RhBiS2 (P3m1); r²SCAN+rVV10; Drude plasma frequency 4.44 eV; square root of the mean-square Fermi velocity 9.77 ×10⁵ m/s; ρ0 × λ 24.9 ×10⁻¹⁶ Ω m²; ωp,min 1.26 eV; Drude plasma energy (maximum over directions) 5.36 eV; ρ × λ (best axis) 17.2 ×10⁻¹⁶ Ω m²
AuNb2B2 (Cmmm); r2SCAN meta-GGA; Drude plasma frequency 4.28 eV; square root of the mean-square Fermi velocity 5.03 ×10⁵ m/s; ρ0 × λ 15.3 ×10⁻¹⁶ Ω m²; ωp,min 2.96 eV; Drude plasma energy (maximum over directions) 5.00 eV; ρ × λ (best axis) 11.5 ×10⁻¹⁶ Ω m²
In2Sc4O (I4/mmm); r2SCAN meta-GGA; Drude plasma frequency 1.17 eV; square root of the mean-square Fermi velocity 2.47 ×10⁵ m/s; ρ0 × λ 96.1 ×10⁻¹⁶ Ω m²; ωp,min 1.10 eV; Drude plasma energy (maximum over directions) 1.21 eV; ρ × λ (best axis) 86.1 ×10⁻¹⁶ Ω m²
Fe5MoV6 (Immm); r2SCAN meta-GGA; Drude plasma frequency 3.69 eV; square root of the mean-square Fermi velocity 2.92 ×10⁵ m/s; ρ0 × λ 11.4 ×10⁻¹⁶ Ω m²; ωp,min 3.51 eV; Drude plasma energy (maximum over directions) 3.85 eV; ρ × λ (best axis) 10.5 ×10⁻¹⁶ Ω m²
Zr8C4O (P-4m2); r2SCAN meta-GGA; Drude plasma frequency 3.08 eV; square root of the mean-square Fermi velocity 3.76 ×10⁵ m/s; ρ0 × λ 20.6 ×10⁻¹⁶ Ω m²; ωp,min 2.90 eV; Drude plasma energy (maximum over directions) 3.42 eV; ρ × λ (best axis) 17.3 ×10⁻¹⁶ Ω m²
Al2IrBa (Cmcm); r2SCAN meta-GGA; Drude plasma frequency 3.55 eV; square root of the mean-square Fermi velocity 5.49 ×10⁵ m/s; ρ0 × λ 23.3 ×10⁻¹⁶ Ω m²; ωp,min 1.96 eV; Drude plasma energy (maximum over directions) 4.13 eV; ρ × λ (best axis) 17.5 ×10⁻¹⁶ Ω m²
Sn2PtMg (Cmcm); r2SCAN meta-GGA; Drude plasma frequency 4.59 eV; square root of the mean-square Fermi velocity 7.52 ×10⁵ m/s; ρ0 × λ 19.0 ×10⁻¹⁶ Ω m²; ωp,min 4.34 eV; Drude plasma energy (maximum over directions) 5.04 eV; ρ × λ (best axis) 16.3 ×10⁻¹⁶ Ω m²
Nb12RuIn3 (Pmmm); r2SCAN meta-GGA; Drude plasma frequency 2.68 eV; square root of the mean-square Fermi velocity 2.52 ×10⁵ m/s; ρ0 × λ 18.9 ×10⁻¹⁶ Ω m²; ωp,min 2.46 eV; Drude plasma energy (maximum over directions) 3.03 eV; ρ × λ (best axis) 16.0 ×10⁻¹⁶ Ω m²
Ba5As2 (C2/c); r²SCAN+rVV10; Drude plasma frequency 0.92 eV; square root of the mean-square Fermi velocity 1.57 ×10⁵ m/s; ρ0 × λ 102 ×10⁻¹⁶ Ω m²; ωp,min 0.73 eV; Drude plasma energy (maximum over directions) 1.09 eV; ρ × λ (best axis) 73.8 ×10⁻¹⁶ Ω m²
MgMoRu2 (P4/mmm); r2SCAN meta-GGA; Drude plasma frequency 4.39 eV; square root of the mean-square Fermi velocity 4.59 ×10⁵ m/s; ρ0 × λ 13.8 ×10⁻¹⁶ Ω m²; ωp,min 2.83 eV; Drude plasma energy (maximum over directions) 4.99 eV; ρ × λ (best axis) 10.7 ×10⁻¹⁶ Ω m²
Ag6F5 (C2/m); r2SCAN meta-GGA; Drude plasma frequency 2.41 eV; square root of the mean-square Fermi velocity 4.80 ×10⁵ m/s; ρ0 × λ 41.5 ×10⁻¹⁶ Ω m²; ωp,min 1.82 eV; Drude plasma energy (maximum over directions) 2.77 eV; ρ × λ (best axis) 30.0 ×10⁻¹⁶ Ω m²
FePO4F (C2/c); r²SCAN+U; Drude plasma frequency 1.00 eV; square root of the mean-square Fermi velocity 1.42 ×10⁵ m/s; ρ0 × λ 84.8 ×10⁻¹⁶ Ω m²; ωp,min 0.41 eV; Drude plasma energy (maximum over directions) 1.61 eV; ρ × λ (best axis) 38.3 ×10⁻¹⁶ Ω m²
Y2Zn2Ga (C2/m); r2SCAN meta-GGA; Drude plasma frequency 2.59 eV; square root of the mean-square Fermi velocity 2.78 ×10⁵ m/s; ρ0 × λ 23.1 ×10⁻¹⁶ Ω m²; ωp,min 2.13 eV; Drude plasma energy (maximum over directions) 3.06 eV; ρ × λ (best axis) 18.2 ×10⁻¹⁶ Ω m²
Cu6FeGeSe8 (F-43m); r2SCAN meta-GGA; Drude plasma frequency 2.37 eV; square root of the mean-square Fermi velocity 2.49 ×10⁵ m/s; ρ0 × λ 29.0 ×10⁻¹⁶ Ω m²; spin polarisation of the current 88 %
Y4Ge7 (C2221); r2SCAN meta-GGA; Drude plasma frequency 2.47 eV; square root of the mean-square Fermi velocity 4.15 ×10⁵ m/s; ρ0 × λ 36.3 ×10⁻¹⁶ Ω m²; ωp,min 2.36 eV; Drude plasma energy (maximum over directions) 2.62 eV; ρ × λ (best axis) 32.8 ×10⁻¹⁶ Ω m²
AlCo6Ge (P4/mmm); r2SCAN meta-GGA; Drude plasma frequency 5.89 eV; square root of the mean-square Fermi velocity 6.32 ×10⁵ m/s; ρ0 × λ 11.4 ×10⁻¹⁶ Ω m²; ωp,min 5.65 eV; Drude plasma energy (maximum over directions) 6.01 eV; ρ × λ (best axis) 11.2 ×10⁻¹⁶ Ω m²
CoPd2Al2 (Cmmm); r2SCAN meta-GGA; Drude plasma frequency 4.59 eV; square root of the mean-square Fermi velocity 6.60 ×10⁵ m/s; ρ0 × λ 16.6 ×10⁻¹⁶ Ω m²; ωp,min 3.20 eV; Drude plasma energy (maximum over directions) 5.59 eV; ρ × λ (best axis) 10.6 ×10⁻¹⁶ Ω m²
V3Ti (Fm-3m); r2SCAN meta-GGA; Drude plasma frequency 4.69 eV; square root of the mean-square Fermi velocity 3.20 ×10⁵ m/s; ρ0 × λ 7.85 ×10⁻¹⁶ Ω m²; spin polarisation of the current 17 %
Mo2NbZr (P4/mmm); r2SCAN meta-GGA; Drude plasma frequency 7.37 eV; square root of the mean-square Fermi velocity 5.84 ×10⁵ m/s; ρ0 × λ 5.91 ×10⁻¹⁶ Ω m²; ωp,min 7.29 eV; Drude plasma energy (maximum over directions) 7.42 eV; ρ × λ (best axis) 5.87 ×10⁻¹⁶ Ω m²
Zr5Ir3 (P63/mcm); r2SCAN meta-GGA; Drude plasma frequency 2.66 eV; square root of the mean-square Fermi velocity 2.52 ×10⁵ m/s; ρ0 × λ 19.6 ×10⁻¹⁶ Ω m²; ωp,min 1.99 eV; Drude plasma energy (maximum over directions) 3.66 eV; ρ × λ (best axis) 11.6 ×10⁻¹⁶ Ω m²
InZn5Y6 (Immm); r2SCAN meta-GGA; Drude plasma frequency 3.23 eV; square root of the mean-square Fermi velocity 3.33 ×10⁵ m/s; ρ0 × λ 17.4 ×10⁻¹⁶ Ω m²; ωp,min 3.14 eV; Drude plasma energy (maximum over directions) 3.39 eV; ρ × λ (best axis) 15.9 ×10⁻¹⁶ Ω m²
IrMnHf2 (P4/mmm); r2SCAN meta-GGA; Drude plasma frequency 4.45 eV; square root of the mean-square Fermi velocity 6.73 ×10⁵ m/s; ρ0 × λ 17.3 ×10⁻¹⁶ Ω m²; ωp,min 3.71 eV; Drude plasma energy (maximum over directions) 5.64 eV; ρ × λ (best axis) 11.1 ×10⁻¹⁶ Ω m²
Y2SeS (R3m); r2SCAN meta-GGA; Drude plasma frequency 1.26 eV; square root of the mean-square Fermi velocity 3.46 ×10⁵ m/s; ρ0 × λ 113 ×10⁻¹⁶ Ω m²; ωp,min 1.01 eV; Drude plasma energy (maximum over directions) 1.37 eV; ρ × λ (best axis) 95.9 ×10⁻¹⁶ Ω m²
ZnCrIrO6 (P42nm); r2SCAN meta-GGA; Drude plasma frequency 0.51 eV; square root of the mean-square Fermi velocity 1.17 ×10⁵ m/s; ρ0 × λ 251 ×10⁻¹⁶ Ω m²; ωp,min 0.23 eV; Drude plasma energy (maximum over directions) 0.60 eV; ρ × λ (best axis) 185 ×10⁻¹⁶ Ω m²